DFT results

Y2Mo3O12 (Pba2) by HSE06 => calculated minimum direct band gap 5.05 eV
YRh3C(111) surface (Pm-3m, no. 221) by r²SCAN => non-dissociative H2 adsorption energy with the r2SCAN functional -0.15 eV
InGaBr3 (P21/c) by DD-r²SCANH with spin-orbit coupling => minimum direct energy gap less the fundamental gap with the dielectric-dependent hybrid DD-r²SCANH 0.11 eV
Sc4SbS3 (R-3m) by r²SCAN+rVV10 => bulk modulus K 97 GPa
BiSbTe3 (P2/m, no. 10) by HSE06 => calculated minimum direct band gap 0.64 eV
B20 rhodium monogermanide(210) surface by r²SCAN => WF 4.73 eV
Zr5BBi3(11-20) surface (P63/mcm, no. 193) by r²SCAN => E_surf 1.03 J m⁻²
BaGdO2 (R-3m), (0001) surface by r²SCAN+rVV10 => E_surf 0.62 J m⁻²
Ta2Cr3Si (Cmcm, no. 63), without spin polarization by r²SCAN => formation energy per atom -0.25 eV atom⁻¹
AgMg2InS4 (Pmn21, no. 31) by r²SCAN+rVV10 => magnetization M 0.00 μB/atom
Mg2Rh3In(100) surface (Cmmm, no. 65) by r²SCAN => WF 4.39 eV
ZrOsBe4 (F-43m, no. 216) by r²SCAN => calculated density 7.93 g/cm3, energy relative to the most stable decomposition products -116 meV atom⁻¹, cohesion energy 5.30 eV atom⁻¹
ThNi2Zn3 (P6/mmm, no. 191) by r²SCAN => shear modulus G 50 GPa, Young modulus 133 GPa
K3NaH4 (Pm-3m, no. 221) by r²SCAN => bulk modulus K 16 GPa
Ta4MoC4(001) surface (I4/m, no. 87) by r²SCAN => non-dissociative CO adsorption energy with the r2SCAN functional -2.12 eV
HfZrO4 (P21/c) by r²SCAN => shear modulus G 104 GPa, Young modulus 269 GPa
Mg16HfTi7O32 (C2), (10-1) surface by r²SCAN => E_surf 2.05 J m⁻²
CdAlSbTe (Pmn21, no. 31) by G0W0 with spin-orbit coupling => calculated energy gap 1.83 eV
Fe3Co7 (C2/m), (201) surface by r²SCAN => WF 4.39 eV
Zn5TeSe4 (I-4, no. 82) by r²SCAN => calculated density 5.37 g/cm3, energy relative to the most stable decomposition products 11 meV atom⁻¹, cohesion energy 2.75 eV atom⁻¹
Mg3ZnS4 (Pmn21), (110) surface by r²SCAN => E_surf 0.59 J m⁻²
As2Te2S (C2/m, no. 12) by r²SCAN+rVV10 => bulk modulus K 25 GPa
Mn4Al11 (P-1), (01-1) surface by r²SCAN => WF 4.36 eV
Cu2InBS4 (I-42m, no. 121) by HSE06 => calculated minimum direct band gap 1.42 eV, calculated energy gap including spin-orbit interaction 1.41 eV